N6OP4 (Pnnm)
functional: HSE06
volume: 13 Å³ per atom

Ag3AlGa2S6 (P31c), +2.4% uniaxial deformation along [11-20]
functional: PBEsol
remark: doubtful
hole mass (harmonic mean over directions): 0.632 m_e

CuFeBr2I2 (P1)
functional: MACE-MPA-0 (machine-learned potential)
bulk modulus: 6 GPa

skippenite (Bi2Se2Te) (R-3m), +1.2% uniaxial deformation along [0001]
functional: HSE06+D3
lattice constant a: 4.210 Å
lattice constant c: 30.48 Å
density: 7.490 g/cm³
mean distance to the nearest neighbour: 2.928 Å
shortest distance from Bi to its first shell of neighbours: 2.854 Å
longest distance from Bi to its first shell of neighbours: 3.224 Å
measured: unstrained Bi2Se2Te (skippenite, R-3m): a = 4.183, c = 29.12 Å, density 7.94 g/cm³ (calculated from X-ray cell)